Compound  Symmetry  Method  Cell volume per atom [Å³/atom]
HfNbCN  P3m1, trigonal  SevenNet-l3i5 (machine-learned potential)  11.7